| crystal | space group | system | method | remark | result |
|---|---|---|---|---|---|
| rhombohedral Fe3AlN4 | R3m | biaxial ε∥ = -1.2%, (0001) plane | GGA-PBEsol | - | unit-cell edge length a 2.973 Å; unit-cell parameter c 29.61 Å; crystal density 5.506 g/cm³; average nearest-neighbor distance 1.804 Å; minimum distance from Al to its nearest neighbors 1.819 Å; longest Al bond length in the first coordination shell 1.918 Å |
| trigonal CuSc2AlO5 | P3m1 | - | MACE-MPA-0 (machine-learned potential) | doubtful: it includes the strain energy of another functional's geometry | formation enthalpy -2.65 eV atom⁻¹ |